r²SCAN on r²SCAN+rVV10 geometries gives a C atom (in a molecule with no bond to the surface; bonded to 2 H, C and I) of intact adsorbed EtI on amorphous SiO2 with a surface OH density of 4.1 nm⁻² (coverage 0.69 × 10¹⁴ cm⁻²) (remark: one small patch, and a learned potential made the glass; the surface is metastable, as it has a lower form) a Bader effective charge of carbon in the ground state of -0.16 e, a Bader charge on core-ionised C, counting the hole's positive charge of -1.09 e and an extra electrons in the adsorbate's Bader volumes with the core hole relative to the ground state (overestimate of charge transfer) of 0.08.